ordered Ba0.5Sr0.5ZrO3 (Pmm2) by AM05 (remark: doubtful) → harmonic mean of the directional hole effective masses 1.421 m_e
Hf2ZrWN4 (P3m1), at 5 GPa by GGA-PBE → calculated band gap 0.00 eV